First-principles data

WZr₄HfN₆ (No. 156) was studied in PBEsol (remark: without LO-TO splitting), where its highest Γ-point phonon frequency equals 646 cm⁻¹. Cs₄FrHBr₄ (No. 87) ([100] axis strained uniaxially by -1.5%) was studied in PBEsol, where its strain energy equals 0.537 meV atom⁻¹ and its longitudinal stress in uniaxial tension (+) or compression (−) equals -0.262 GPa. ordered ZrNbAl₀.₇₅Ga₀.₂₅ (No. 38) was studied in HSE12s, where its mean atomic volume equals 19.2 Å3/atom. Within HSE06, GaAl5PAs5 (P3m1) is found to have a calculated band gap of 2.11 eV.